Computed values

According to HSE06, AuSbTe2 in P3m1 has a calculated direct gap E_g^dir of 0.55 eV and a theoretical density of 7.73 g/cm³.
At the isotropic Eliashberg theory in PBEsol level, Pb3Sb2 in R-3m shows an isotropic Migdal–Eliashberg critical temperature of 1.1 K.
According to GGA-PBEsol, Hf3GeO8 in I-42m has a total magnetic moment per atom of 0.00 Bohr magnetons per atom.
According to r2SCAN, from the optical spectrum, ThOs2SiC in Cmcm has a ħω_p (Drude) of 3.01 eV.
At the r²SCAN level, Hg2O in P21/c shows a calculated band gap E_g of 0.80 eV.
At the r²SCAN level, AuTh2N2 in P-3m1 shows an enthalpy of formation of -1.52 eV atom⁻¹.
According to r2SCAN+rVV10, Nb2PN in P-6m2 has a theoretical density of 7.25 g/cm³, a cohesive energy per atom of 6.53 eV atom⁻¹ and a D(E_F) of 0.175 per eV per atom.
At the rev-vdW-DF2 level, Zr2AsTe2 in R-3m shows a V/N of 25.7 Å³/atom.
At the r²SCAN level, KSrBiO3 in P-3 shows an enthalpy of formation of -2.00 eV atom⁻¹.
According to phonons alone in r2SCAN, at 300 K, Ce2RuN3 in Immm has an electron mean free path λ at room temperature (r2SCAN) of 7.2 nm.
At the r²SCAN level, YAuPb in F-43m shows a theoretical density of 10.43 g/cm³, an energy relative to competing phases of -108 meV atom⁻¹, a cohesive energy per atom of 4.28 eV atom⁻¹ and a D(E_F) of 0.03 per eV per atom.
At the GGA-PBEsol level, Zr4P3Te2 in R-3m shows a theoretical density of 6.13 g/cm³ and a D(E_F) of 0.42 per eV per atom.